Computed values

[HSE06 hybrid DFT] SrH2PbO2BrCl in Cm, +2% strain applied along the [100] axis: theoretical minimum direct energy gap = 4.396 eV